DFT results

formula, symmetry, functional, remark, mixing enthalpy with respect to P6/mmm YIr₃B₂ and P6/mmm YIr₃Al₂ [meV per atom]
Al₃Ir₆Y₂B, P6̄m2, rSCAN, doubtful: it includes the strain energy of another functional's geometry, 65.59